Computed values

Q: What does HSE06 give for GaN in the wurtzite structure (fully relaxed cell) (remark: not checked against measurements)?
A: The longitudinal sound velocity v33^D is 8.17 km s⁻¹.

Q: What does r²SCAN+rVV10 give for wurtzite GaN co-doped with Zn (4.17% of cation sites) and Ta (2.08% of cation sites) (zero pressure, one Ga45Zn2TaN48 SQS) (remark: not checked against measurements)?
A: The longitudinal sound velocity v33^D is 7.91 km s⁻¹.